First-principles data

[r2SCAN+rVV10] Cr2S3 (chromium(III) sulfide) (Immm, orthorhombic): volume = 17.6 Å³ per atom